We ran PBEsol on Cu2CaSrO4 (P4/mmm, no. 123) (-3% (110) biaxial strain) and found that its calculated band gap is 0.00 eV.

We ran HSE06@PBE on ordered MgS0.5Te0.5 (P4/mmm, no. 123) (at p = 2 GPa) and found that its calculated band gap is 1.77 eV.

When rutile SnO2 (P42/mnm) is calculated with HSE06@PBE, the calculated band gap is 2.34 eV. In experiments on it, the band gap is 3.47 eV (298 K).

When NaBaBi (P-62m) (+0.75% biaxial strain in the (0001) plane) is calculated with PBE+D3(BJ), the calculated band gap is 0.34 eV.

We ran PBEsol on ScHfMg2Ca2Ge4 (Amm2, no. 38) (-0.8% (001) biaxial strain) and found that its calculated band gap is 0.00 eV.

When ZrCo6SiGe5 (P6mm, no. 183) (-3% (0001) biaxial strain) is calculated with PBEsol, the calculated band gap is 0.00 eV.

We ran PBEsol on AgMgN (Pnma, no. 62) (uniaxial strain ∥ [100]: +0.8%) and found that its calculated band gap is 0.00 eV.

When SnGeO4 (Cmmm) (+1% biaxial strain in the (001) plane) is calculated with HSE03, the calculated band gap is 2.50 eV.

We ran PBEsol on Ta2BaLi2O7 (I4/mmm, no. 139) (in the unit cell of Li2SrTa2O7) and found that its calculated band gap is 2.16 eV.

When SnZrHf2O8 (Pmm2, no. 25) is calculated with PBE, the calculated band gap is 2.89 eV.

We ran r²SCAN on InCu (R-3m, no. 166) (at p = 10 GPa) and found that its calculated band gap is 0.00 eV.

We ran r²SCAN on Al5Ru (Amm2, no. 38) and found that its calculated band gap is 0.00 eV.